First-principles data

## ZrTiGe2 (Pmma), -2% biaxial strain in the (001) plane
MACE-MPA-0 (machine-learned potential) results
remark: doubtful
V/N: 17.4 A^3/atom